Calculated properties

crystal	theory	minimum Ir-Ir bond length between adsorbate and surface [Å]	nearest-neighbour C_ads–Ir_surf distance [Å]	nearest-neighbour O_ads–Ir_surf distance [Å]	intra-adsorbate Ir–C bond length [Å]	longest C-C bond length in the adsorbate [Å]	intra-adsorbate Ir–O bond length [Å]
IrO(CH2CHCHCH2) on the (111) surface of iridium	rev-vdW-DF2	2.45	2.12	2.07	2.05	1.49	1.82